{"formula": "HfC", "sg": "Fm-3m", "case": "dissolved Ag, rich limits set by the pure elements or spontaneous vacancies, ignoring other compounds", "xc": "PBEsol on r2SCAN geometries", "remark": "not checked against measurements", "Q_int (equilibrium, Hf-rich, from the most stable site) [eV]": 7.10, "Q_int (equilibrium, C-rich, from the most stable site) [eV]": 5.88}
{"formula": "Ni2Si", "sg": "No. 62", "case": "Mn impurity, rich limits from the elemental reference phases or the onset of spontaneous vacancy formation, neglecting secondary compound phases", "xc": "RPBE on r2SCAN geometries", "remark": "not checked against measurements", "Q_int (equilibrium, Ni-rich, from the most stable site) [eV]": 4.22, "Q_int (equilibrium, Si-rich, from the most stable site) [eV]": 4.11}
{"formula": "Ta4N5", "sg": "I4/m", "case": "dissolved Hf, rich limits set by the pure elements or spontaneous vacancies, ignoring other compounds", "xc": "PBEsol on r2SCAN geometries", "remark": "not checked against measurements", "Q_int (equilibrium, Ta-rich, from the most stable site) [eV]": 6.01, "Q_int (equilibrium, N-rich, from the most stable site) [eV]": 8.84}